Computed values

Task: estimate the HSE06 ΔSCF on r2SCAN geometries result for a vanadium-for-Y substitution in cubic Y₂O₃ (space group Ia3̄, cubic) (charge +2, on the Y site with 6 O at 2.25 to 2.33 Å, atom: Y with 6 O at 2.21 to 2.54 Å, 4.0 Å from the defect) (remark: such values missed their lab check, which had only other elements).
Answer: yttrium 3d core-electron binding energy minus its value at the same site in the defect-free lattice 0.75 eV and Y 3d core-level shift with respect to the site-averaged pristine bulk value 0.72 eV

Q: What does r2SCAN ΔSCF give for the O vacancy next to an Y-for-Ge substitution (VO–YGe) in alpha-quartz GeO₂ (space group P3₁21, trigonal) (charge +1, atom: Y with 4 O at 2.05 to 2.94 Å, part of the defect) (remark: such values missed their lab check, which had only other elements)?
A: The Y 3d XPS chemical shift vs. Y on the Ge site (q = -1) is 2.41 eV, the initial-state contribution to the Y 3d core-level shift relative to substitutional Y on the Ge site in charge state -1 is 2.48 eV and the core-hole screening contribution to the Y 3d binding-energy shift with respect to substitutional Y_Ge with charge -1 is -0.07 eV.

Q: What does r2SCAN ΔSCF give for a Zr-for-La substitution next to an Y-for-La substitution (ZrLa–YLa) in A-type La₂O₃ (charge -1, atom: Y with 6 O at 2.21 to 2.45 Å, part of the defect) (remark: such values missed their lab check, which had only other elements)?
A: The Y 3d XPS chemical shift vs. Y on the La site (q = 0) is -0.53 eV, the initial-state contribution to the Y 3d core-level shift relative to substitutional Y on the La site in charge state 0 is -0.40 eV and the core-hole screening contribution to the Y 3d binding-energy shift with respect to substitutional Y_La with charge 0 is -0.13 eV.